Compound  Space group  System  Method  Remark  Result
HfNbC2  P4/mmm  -  r2SCAN meta-GGA  -  bulk modulus B 283 GPa
MgZn4O5  I-4m2  -0.75% uniaxial strain parallel to [001]  SevenNet-0 (machine-learned potential)  -  average volume per atom 12.4 Å³/atom
Pb3SnTi2O9  Cmmm  at 3 gigapascals  GGA-PBEsol  doubtful  m_e* 1.16 m₀
Pb3SSe2  Immm  -  HSE06 hybrid DFT  -  calculated direct gap E_g,dir 0.877 eV